Simulation summary

r2SCAN gives S_i at the fcc Cu asymmetric Σ75 (3 -4 0)/(2 -11 10) GB (52.2° misorientation) (MLIP stability rank 1/62 (rank 1 most stable), solute coverage 1.04 atoms/nm²) (remark: not checked against measurements; the solute changed the boundary's structure) a solute segregation energy with respect to the most stable solute site in bulk Cu (negative for attraction) of -1.09 eV.